[DFT (r2SCAN)] CaPt3P (I4mm): density of electronic states g(E) within roughly 0.2 eV on either side of the Fermi level = 0.575 states/eV per atom
[DFT (LDA)] intermetallic LaGa2Al4 (Cmmm, no. 65), (100) face, 4.2 Å film (remark: doubtful): density of electronic states g(E) within roughly 0.2 eV on either side of the Fermi level = 0.436 states/eV per atom
[r2SCAN+SOC] intermetallic Zr2TiAl (Fm-3m, no. 225): density of electronic states g(E) within roughly 0.2 eV on either side of the Fermi level = 0.730 states/eV per atom, maximum spin magnetic moment on a single atom = 1.503 μ_B, highest atom-resolved orbital moment m_L in absolute value = 0.027 μ_B
[HISS] SrNi2Ge2 (strontium nickel germanide) (I4/mmm, no. 139), (101) face, 15.3 Å film: density of electronic states g(E) within roughly 0.2 eV on either side of the Fermi level = 0.367 states/eV per atom
[DFT (r2SCAN)] NiV2S4 (nickel vanadium sulfide) (C2/m, no. 12), (010) face, 4.8 Å film: density of electronic states g(E) within roughly 0.2 eV on either side of the Fermi level = 0.552 states/eV per atom
[DFT (PBEsol)] intermetallic Fe4Ni3 (R3m, no. 160), (11-20) face, 6.2 Å film: density of electronic states g(E) within roughly 0.2 eV on either side of the Fermi level = 1.003 states/eV per atom, near-E_F spin polarization = -59.24 %, maximum spin magnetic moment on a single atom = 2.968 μ_B
[DFT (r2SCAN)] La5P4S (I4/mmm, no. 139), (001) face, 14.9 Å film: density of electronic states g(E) within roughly 0.2 eV on either side of the Fermi level = 0.218 states/eV per atom
[DFT (r2SCAN)] ordered Hf0.75Zr0.25C (P4/mmm, no. 123), (110) face, 11.6 Å film: density of electronic states g(E) within roughly 0.2 eV on either side of the Fermi level = 0.155 states/eV per atom
[DFT (LDA)] intermetallic Pt4Sn (Imma, no. 74): density of electronic states g(E) within roughly 0.2 eV on either side of the Fermi level = 0.625 states/eV per atom
[HISS] intermetallic MgCu2Zn4 (R-3m, no. 166), (10-11) face, 10.8 Å film (remark: doubtful: the cells may differ in a second way, such as a distortion that only some of them made, so their differences needn't come from the stated change): density of electronic states g(E) within roughly 0.2 eV on either side of the Fermi level = 0.251 states/eV per atom
[hybrid DFT (HSE06)] intermetallic V4W3Mn (P4/mmm, no. 123): density of electronic states g(E) within roughly 0.2 eV on either side of the Fermi level = 0.493 states/eV per atom
[DFT (r2SCAN)] intermetallic WCoPt (Imm2, no. 44), (110) face, 10.9 Å film: density of electronic states g(E) within roughly 0.2 eV on either side of the Fermi level = 0.853 states/eV per atom
[DFT (r2SCAN)] Sc4GaGeC2 (P-6m2, no. 187): density of electronic states g(E) within roughly 0.2 eV on either side of the Fermi level = 0.317 states/eV per atom
[DFT (r2SCAN)] TaSnSe2 (tantalum tin selenide) (P63/mmc, no. 194), (11-20) face, 6.8 Å film: density of electronic states g(E) within roughly 0.2 eV on either side of the Fermi level = 0.250 states/eV per atom
[BEEF-vdW] Au5Zn2Ga2, (001) film, about 10 Å thick (on the ordered crystal's own axes), with Cu for the outermost Au: density of electronic states g(E) within roughly 0.2 eV on either side of the Fermi level = 0.295 states/eV per atom
[DFT (PBEsol)] intermetallic Mg3Sc4Ru (P4/mmm, no. 123), (110) face, 4.5 Å film: density of electronic states g(E) within roughly 0.2 eV on either side of the Fermi level = 0.997 states/eV per atom
[vdW-DF-cx] intermetallic Ba3Sr3Ca (P63/m, no. 176), (0001) face, 10.3 Å film: density of electronic states g(E) within roughly 0.2 eV on either side of the Fermi level = 1.042 states/eV per atom
[DFT (PBEsol)] intermetallic Ir2Ni (Pnma, no. 62), (001) face, 7.9 Å film: density of electronic states g(E) within roughly 0.2 eV on either side of the Fermi level = 1.712 states/eV per atom
[SG4] SrCuGe (I41md), (110) surface, 12.1 Å film: density of electronic states g(E) within roughly 0.2 eV on either side of the Fermi level = 0.629 states/eV per atom
[rev-vdW-DF2] intermetallic Pd2ZnIn2 (P4/mbm, no. 127), (100) face, 10.3 Å film: density of electronic states g(E) within roughly 0.2 eV on either side of the Fermi level = 0.442 states/eV per atom
[DFT (r2SCAN)] intermetallic Al2Cu, (010)-cut slab, about 8 Å thick ({110} on the underlying cubic axes), with Co for the outermost Cu (remark: doubtful): density of electronic states g(E) within roughly 0.2 eV on either side of the Fermi level = 0.424 states/eV per atom
[r2SCAN+D4] intermetallic MgIn2Ga (I-4m2, no. 119), (110) face, 8.8 Å film: density of electronic states g(E) within roughly 0.2 eV on either side of the Fermi level = 0.435 states/eV per atom
[mBEEF] La2GaTe (Cmcm), (001) surface, 13.1 Å film: density of electronic states g(E) within roughly 0.2 eV on either side of the Fermi level = 0.804 states/eV per atom
[DFT (r2SCAN)] intermetallic Fe3Ga2 (R-3m, no. 166), (10-11) face, 4.2 Å film: density of electronic states g(E) within roughly 0.2 eV on either side of the Fermi level = 0.537 states/eV per atom, maximum spin magnetic moment on a single atom = 3.020 μ_B